Formula  Symmetry  Theory  Remark  Polycrystalline longitudinal sound velocity [km/s]  Transverse sound velocity vt of the polycrystalline aggregate [km/s]  Debye temperature (elastic) [K]
Fe9Ge  C2/m  DFT-PBEsol  -  5.987  3.248  483.8
ScRuGa  Cmcm  DFT-PBEsol  -  4.830  2.733  356.8
cubic HfTa3CN3  Pm-3m  PET-OMAD-S (machine-learned potential)  -  5.823  3.185  478.9
orthorhombic Cu9SnRh2  Immm  DFT-PBEsol  -  4.900  2.261  326.4
monoclinic SrHfNbVO8  Cm  DFT-PBEsol  -  4.362  2.416  318.6
cubic VPtAl  F-43m  DFT-PBEsol  -  5.332  2.704  354.5
monoclinic In4Al2AsPSb4  C2  SevenNet-0+D3(BJ) (machine-learned potential)  -  3.656  1.659  179.3
tetragonal MgBeSi2As4  I-4  DFT-PBEsol  -  5.651  3.158  378.9
orthorhombic SrZn2GaGe  Imm2  DFT-PBEsol  -  4.313  2.556  312.5
orthorhombic SrPd2Pt2Ag  Imm2  DFT-PBEsol  -  4.135  2.068  263.8
tetragonal MnFe2Co  I4/mmm  DFT-PBEsol  doubtful  6.441  3.938  590.6
BaSr2Zn3O6  C2  HISS  -  5.323  2.635  352.9
orthorhombic Al6P5As  Pmm2  DFT-PBEsol  -  7.438  4.144  499.2
half-Heusler TiIrAs  -  PET-OMAD-S (machine-learned potential)  -  4.617  2.182  284.6
cubic TaCu3  Pm-3m  SevenNet-l3i5 (machine-learned potential)  -  4.331  1.959  275.2
SrCaSi  F-43m  PBEsol0  -  5.034  2.958  304.4